First-principles data

crystal & space group & case & method & remark & result \\
\hline
CdGaNO & Pca2_1, no. 29 & - & PBEsol & without LO-TO splitting & highest zone-center phonon 680 cm⁻¹ \\
potassium tetrafluoropalladate(II) & P4/mmm, no. 123 & Cl incorporated on the F sublattice, on 1 of 16 sublattice sites & r2SCAN+D3(BJ) & - & substitution energy 1.51 eV \\
ScMnGe(10-10) & P-62m, no. 189 & 11.3 Å slab & r2SCAN & - & density of states within about 0.2 eV of the Fermi level 0.631 states/eV per atom; spin polarisation near the Fermi level -41.38 %; largest spin moment on one atom 4.106 μB \\
hexagonal iron germanide & - & Rh incorporated on the Ge sublattice (site 2 of 2), on 1 of 18 sublattice sites & r2SCAN & - & density of states within about 0.4 eV of the Fermi level 0.568 states/eV per atom; spin polarisation near the Fermi level -9.01 %; net spin moment of the cell 36.41 μB; largest spin moment on one atom 2.182 μB \\
Sc4C2SbP & P-6m2, no. 187 & neutral Sb on the P site, 32 atoms/cell & r2SCAN+SOC & - & density of states within about 0.4 eV of the Fermi level 0.235 states/eV per atom \\
Cs2SnBrCl3I2 & Fmm2, no. 42 & - & PBEsol & doubtful & hole mass (harmonic mean over directions) 0.870 m_e \\
Mg2AuZn3 & R-3m, no. 166 & - & SevenNet-0 (machine-learned potential) & - & bulk modulus 77 GPa \\
In3Ga3P2SbAs3 & P1, no. 1 & - & MACE-MPA-0+D3(BJ) (machine-learned potential) & - & shear modulus (Hill average) 26.65 GPa; Young's modulus (Hill average) 70.15 GPa; highest zone-centre vibration of the computed cell 324.9 cm⁻¹; energy of mixing from In3Ga3P2Sb4 and In3Ga3P2As4 in the C222 structure 7.193 meV/atom; Poisson's ratio (Hill average) 0.316; Vickers hardness (empirical estimate) 4.025 GPa \\